First-principles data

When gaseous SnF4(C2H4) is calculated with PBE0-D3(BJ), the central-atom-to-ligand Sn-F distance is 1.896 Å, the shortest center-to-ligand Sn-C distance is 2.848 Å, the longest center-to-ligand Sn-C distance is 2.852 Å, the IAO charge on the central Sn is 2.17 e and the q_Bader(Sn), central atom is 2.68 e. We ran ωB97X-D3(BJ) on gaseous SnFBr2 (name: dibromofluorotin) and found that its distance between the tin and fluorine atoms is 1.919 Å, its centre-to-ligand Sn–Br distance is 2.457 Å, its Br-Sn-Br bond angle is 111 ° and its Br–Sn–F valence angle is 105 °.